First-principles data

DFT-r2SCAN predicts that the neutral Va_S defect (site 3 of 6) in MgCd2S3 [No. 8] (36-atom supercell) has a mean outward shift of the defect site's first shell of neighbours of -0.278 Å and a largest shift of a host atom of 0.624 Å.

DFT-PBEsol predicts that ordered ZrIn0.5Al0.5 [No. 47] has a volume of 20 Å³ per atom.

DFT-PBEsol predicts that the (010) surface of RhPd5 [No. 65] (5.8 Å thick layer) has a density of states within about 0.2 eV of the Fermi level of 2.191 states/eV per atom.

r2SCAN+D3(BJ) gives PdZrAs2 [No. 129] a formation energy of -0.8 eV per atom.

DFT-PBEsol gives ErAgTe2 [No. 113] a volume of 28 Å³ per atom.

r2SCAN+rVV10 predicts that a sheet of PbSnTe2 [Amm2] (3 layers) has a cleavage energy of 0.5 J/m².

SOGGA gives a (10-10) slab of Sr2Zn6Ga3 (thickness: approx. 13 Å, indexing: ordered cell) a density of states within about 0.2 eV of the Fermi level of 0.425 states/eV per atom.

DFT-PBEsol predicts that MgSc5Cu3Ni3 [No. 44] has a formation energy of -0.3 eV per atom.

DFT-r2SCAN predicts that the (11-20) surface of Pt2NiAgAl6 [No. 156] (6.3 Å thick layer) has a density of states within about 0.2 eV of the Fermi level of 0.373 states/eV per atom.

DFT-r2SCAN gives Ti3InN [C2/m] a density of states within about 0.4 eV of the Fermi level of 0.636 states/eV per atom.

DFT-r2SCAN gives In2CrTeO8 [No. 65] a net magnetic moment of 0.2 μB per atom.

r2SCAN-L gives TiNb4 [No. 87] a density of states within about 0.4 eV of the Fermi level of 1.491 states/eV per atom.

DFT-r2SCAN gives ordered Ba0.25Ca0.75Zr0.5Ti0.5O3 [No. 160] a formation energy of -3.5 eV per atom.

DFT-HSE06 gives VNbW2O10 [No. 99] (remark: doubtful) a calculated widest gap near the Fermi level of 1.747 eV.

DFT-PBEsol gives the Cu_Au defect (6-fold site) in Ni3Au3Te8 [No. 166] (site fraction 1/6) a density of states within about 0.4 eV of the Fermi level of 0.619 states/eV per atom.

DFT-r2SCAN gives BaAgAuSnSe4 [C2] a calculated widest gap near the Fermi level of 0.690 eV and a calculated gap between filled and empty levels of 0.690 eV.

DFT-r2SCAN gives the Pd_Co defect in VIrCoGa [No. 216] (site fraction 1/8) a lattice constant a of 5.951 Å, a mean distance from the doped site to its 8 nearest neighbours of 2.630 Å and a change in volume per atom of 1.022 %.

DFT-r2SCAN gives the Ga_Al defect in cubic double perovskite Sr2AlTaO6 (site fraction 1/4) a substitution energy of 3.3 eV.

DFT-r2SCAN gives the neutral Va_N defect in Ti3GeN [No. 63] (30-atom host supercell, chemical potentials taken from the elemental phases) a formation energy of 4.6 eV.

DFT-PBEsol predicts that La2Pt3HgSn4 [P-4m2] has a calculated band gap of 0.0 eV.

AM05 gives Cr substituting for Co in CoSn2 [I4/mcm] (1 in 8) (remark: doubtful: it includes the strain energy of another functional's geometry) a substitution energy of 1.0 eV.

TM predicts that NpOS [No. 129] has a net magnetic moment of 1.0 μB per atom.

PBEsol+DMFT predicts that the (100) surface of AgCuTl2Cl6 [No. 139] (6.9 Å thick layer) has a calculated band gap of 0.0 eV.

mBEEF predicts that the (010) surface of ordered Mg0.5Zn1.5Rh [No. 11] (8.1 Å thick layer) has a work function of 4.4 eV.

BLYP predicts that Ti2Nb3N5 [No. 12] (remark: doubtful: it includes the strain energy of another functional's geometry) has a formation energy of -1.4 eV per atom.

AM05 predicts that the (100) surface of Sc2HfGe2 [P4/mbm] (14.2 Å film) has a work function of 3.0 eV.

DFT (LDA) predicts that the (311) surface of L12 Ni3Fe [No. 221] (4.2 Å thick layer) (remark: doubtful: it includes the strain energy of another functional's geometry) has a surface energy of 3.3 J/m².

optB88-vdW gives a neutral Ge-on-Sn antisite (next to 2 Ge and 2 Si) in SnGe4Si [Cm] (36-atom cell, from the pure elements) (remark: doubtful: it includes the strain energy of another functional's geometry) a formation energy of -0.3 eV.

rVV10 predicts that the neutral Mo_i defect in ordered W0.25Mo0.75Se2 [No. 44] (24-atom host supercell, chemical potentials taken from the elemental phases) (remark: doubtful: the cells may differ in a second way, such as a distortion that only some of them made, so their differences needn't come from the stated change) has a formation energy of 3.3 eV.

MACE-MPA-0 (machine-learned potential) predicts that Ti substituting for Cr in CrFe2Al [P4/mmm] (1 in 8) has a substitution energy of -1.0 eV.

DFT-PBEsol predicts that Cr8Co [C2/m] has a net magnetic moment of 0.3 μB per atom.

LAK predicts that the Hg_Ga defect in Cr6GaAs [No. 200] (site fraction 1/4) has a density of states within about 0.4 eV of the Fermi level of 0.764 states/eV per atom.